Compound; Symmetry; System; Functional; Remark; Result
orthorhombic CuAg6Au5 (001); #71; 6.0 Å film; HSE06; doubtful: it includes the strain energy of another functional's geometry; surface energy per unit area 0.90 J m-2
tetragonal Ga4CuRh3Sr2; #115; neutral Ga_Rh defect (5-fold site), 30-atom cell; r2SCAN; -; "average outward displacement of the defect's nearest neighbors 0.082 Å; maximum host-atom displacement Δr_max 0.229 Å"